Crystal, Symmetry, System, Method, Result
La6SbBi3As2, "C2, No. 5", -, DFT (PBEsol), density of states within about 0.4 eV of the Fermi level 0.236 states/eV per atom; energy of mixing from La6SbBi5 and La6SbAs5 in the C2/m structure 22.56 meV/atom
Hf5Ru6Sn, Immm, -, DFT (r2SCAN), density of states within about 0.4 eV of the Fermi level 0.158 states/eV per atom
Al2CuNi2, "R3m, No. 160", "neutral Ni on the Cu site (Ni_Cu), calculated in a cell of 35 atoms", DFT (LDA), density of states within about 0.4 eV of the Fermi level 0.579 states/eV per atom
Ag4Ba2SbAs3, "C222, No. 21", "Sn at the As position (Sn_As) (5-fold site), substitution level 1/9", DFT (r2SCAN), density of states within about 0.4 eV of the Fermi level 0.329 states/eV per atom
Pd2Mn12NiFe, "Amm2, No. 38", -, DFT (r2SCAN), density of states within about 0.4 eV of the Fermi level 0.930 states/eV per atom; spin polarisation near the Fermi level 11.24 %; largest spin moment on one atom 3.345 μB
Pt2Sn3, P63/mmc, "Sc substituting for Pt, 25% Sc", DFT (r2SCAN), density of states within about 0.4 eV of the Fermi level 0.362 states/eV per atom
CoFe2, "P-6m2, No. 187", "Pd at the Co position (Pd_Co), substitution level 1/18", optPBE-vdW, density of states within about 0.4 eV of the Fermi level 1.444 states/eV per atom; spin polarisation near the Fermi level -38.65 %; net spin moment of the cell 117.6 μB; largest spin moment on one atom 2.533 μB
TaHf5C2, "P3m1, No. 156", "neutral interstitial O (O_i), calculated in a cell of 32 atoms", r2SCAN-L, density of states within about 0.4 eV of the Fermi level 0.635 states/eV per atom